Simulation summary

When In2 N4 Sn1 Zn1 in I-4 (+6.75% shear strain between [100] and [001]) is calculated with N12, the lowest zone-centre optic mode frequency (negative when imaginary) is 127.9 1/cm.
We ran MACE-MPA-0 (machine-learned potential) on Ga1 In1 S2 Se1 in Cm and found that its lowest zone-centre optic mode frequency (negative when imaginary) is 26.16 1/cm.
When Hg4 S1 Se1 Te3 Zn1 in Cm is calculated with r²SCAN, the lowest zone-centre optic mode frequency (negative when imaginary) is 17.30 1/cm.
We ran HSE on C1 La1 Mo2 Si2 in P4/mmm (+2.4% uniaxial strain along [110], other dimensions held) and found that its lowest zone-centre optic mode frequency (negative when imaginary) is 116.5 1/cm.